| formula | space group | system | functional | remark | result |
|---|---|---|---|---|---|
| K2MgGeSeS3 | Cm | - | DFT-r2SCAN | - | D_calc 2.932 g/cc; mean NN distance 2.536 Å; lattice constant a 6.469 Å; b-axis length 11.14 Å; unit-cell edge length c 6.360 Å; lattice parameter β (conventional cell) 120.0 ° |
| YbCu2Si2 (ytterbium copper silicide) | I4/mmm | - | DFT-r2SCAN | - | E_f -0.54 eV/atom |
| BaGaPO | P3m1 | - | DFT-PBEsol | - | atomic volume 21.3 Å³ per atom |
| K2BaMoWO8 | R3m | - | DFT-HSE06 | - | highest Gamma-point phonon wavenumber of the calculated cell 972.6 cm-1 |
| ordered Mg0.5Hg0.5Se0.75Te0.25 | R3m | +2% (11-20) biaxial strain, out-of-plane dimension fixed | DFT-HSE06 | - | calculated E_g 0.70 eV |
| intermetallic Mo3Ag | P2/m | - | MGGAC | - | D(E) averaged from about 0.2 eV below to about 0.2 eV above E_F 0.732 states/eV per atom; average electron speed at the Fermi level 4.079 10⁵ m/s |
| ordered In0.5Ga0.5As0.5Sb0.5 | P2_1/m | - | optB86b-vdW | doubtful: it includes the strain energy of another functional's geometry | E_f 0.03 eV/atom |
| orthorhombic MgGeN2 | - | - | DFT-PBEsol | - | ε(0) 9.3 |
| intermetallic Y3Pt2NiGa3 | P-62m | - | DFT-PBEsol | - | minimum optical phonon frequency ω_min at the Γ point (imaginary modes negative) 85.47 cm-1 |
| Pt3Ag | I4/mmm | - | DFT-HSE06 | - | D(E) averaged from about 0.2 eV below to about 0.2 eV above E_F 0.908 states/eV per atom; average electron speed at the Fermi level 3.859 10⁵ m/s |
| intermetallic TiCoPtCu | F-43m | - | EAM (force field) | without LO-TO splitting | highest optical phonon frequency at Γ 268 cm-1 |
| 15R-SiC | R3m | -0.8% biaxial strain in the (11-20) plane | DFT-r2SCAN | - | minimum optical phonon frequency ω_min at the Γ point (imaginary modes negative) 170.1 cm-1 |
| Ba2O5I | C2 | - | DFT-PBEsol | - | atomic volume 20.6 Å³ per atom |
| NaIBr2 | C2/m | - | DFT (LDA) | - | atomic volume 33.8 Å³ per atom |
| intermetallic Pd2AgSn | P4/mmm | keeping the Au2AgSn lattice | OFR2 | - | calculated E_g 0.00 eV |
| ordered CaS0.25Se0.75 | P4/mmm | - | HSEsol | - | calculated lowest direct bandgap 2.991 eV |
| LuNbN2 | P63/mmc | - | TPSS | doubtful: the gap is so narrow that the bands may be crossed or inverted | calculated lowest direct bandgap 0.285 eV |
| BaTiN2 (barium titanium nitride) | P4/nmm | - | DFT (LDA) | - | E_f -1.58 eV/atom |
| ordered PbS0.4Se0.6 | I4/mmm | - | DFT-PBEsol | - | Voigt–Reuss–Hill shear modulus 31.04 GPa; Young's modulus E in the Hill approximation 78.60 GPa; C11 95.62 GPa; C12 58.70 GPa; C13 13.25 GPa |
| Co4AlSi3 (cobalt aluminum silicide) | Im-3m | - | DFT-r2SCAN | - | net magnetization 0.40 μ_B/atom |
| TaIrSi (tantalum iridium silicide) | F-43m | - | DFT-HSE06 | without LO-TO splitting | highest optical phonon frequency at Γ 299 cm-1 |
| TaMnIr2 | I-4m2 | - | DFT-r2SCAN | not the ground state | minimum optical phonon frequency ω_min at the Γ point (imaginary modes negative) 99.03 cm-1 |
| ordered Zn0.75Cd0.25O | Pm-3m | - | DFT-PBEsol | doubtful: the cell and its end members may not have kept one structure | energy relative to the composition-weighted average of ZnO and CdO in their Fm-3m forms 91.15 meV atom⁻¹ |
| PtH2Br2 | Cmmm | - | r2SCAN+D3(BJ) | without LO-TO splitting | highest optical phonon frequency at Γ 2053 cm-1 |